DFT results

## HfO2 [Pca2_1], Sc substituting for Hf next to Sc substituting for Hf, most stable geometry for each charge state
DFT-r2SCAN results
remark: the pair may not be bound; not checked against measurements
lowest principal value of the defect elastic dipole, q = -2, Fermi energy at the valence-band maximum (expansion positive): -0.8 eV
intermediate principal value of the force dipole tensor (elastic dipole, positive for dilation of the crystal) in the -2 charge state, E_F at the valence band top: 5.4 eV
P_1 in the -2 charge state for E_F = E_v (elastic dipole principal values ordered P_1 ≥ P_2 ≥ P_3, positive for dilatation of the crystal): 6.0 eV

## baddeleyite (ZrO2), Ta substituting for Zr next to N substituting for O, most stable geometry for each charge state
DD-r2SCAN results
remark: the pair may not be bound; the supercell may bias an open shell's anisotropy; not checked against measurements
lowest principal value of the defect elastic dipole, q = +3, Fermi energy at the valence-band maximum (expansion positive): -6.9 eV
intermediate principal value of the force dipole tensor (elastic dipole, positive for dilation of the crystal) in the +3 charge state, E_F at the valence band top: -1.7 eV
P_1 in the +3 charge state for E_F = E_v (elastic dipole principal values ordered P_1 ≥ P_2 ≥ P_3, positive for dilatation of the crystal): 7.6 eV